{"compound": "Ta5Mo2", "space_group": "C2/m", "system": "(001) surface, 7.2 Å film", "method": "EAM (force field)", "γ_surf [J/m²]": 2.56}
{"compound": "Zr4NiBi2", "space_group": "I4/mcm", "system": "(1 0 1) face, 6.9 Å film", "method": "MACE-MPA-0 (machine-learned potential)", "γ_surf [J/m²]": 1.26}
{"compound": "Co4PdNi3", "space_group": "C2/m", "system": "(0 1 0) face, 6.3 Å film", "method": "r²SCAN", "γ_surf [J/m²]": 2.25}
{"compound": "Rb2KOCl", "space_group": "Cmcm", "system": "(100) surface, 4.1 Å film", "method": "HSE", "γ_surf [J/m²]": 0.17}